At the RPBE level, the (010) face of InAlPAs in Cc (4.1 Å film) (remark: doubtful: it includes the strain energy of another functional's geometry) shows a surface energy σ of 0.45 J m⁻². At the LDA level, the (11-20) face of TiWC in P3m1 (7.5 Å film) (remark: doubtful: it includes the strain energy of another functional's geometry) shows a surface energy σ of 3.69 J m⁻². According to WC, Zn2AsBr (11-20) in R3m, No. 160 (6.1 Å slab) (remark: doubtful: it includes the strain energy of another functional's geometry) has a surface energy σ of 0.35 J m⁻². At the PBEsol level, the (11-20) face of MgLu in P-6m2 (4.9 Å film) shows a surface energy σ of 0.95 J m⁻².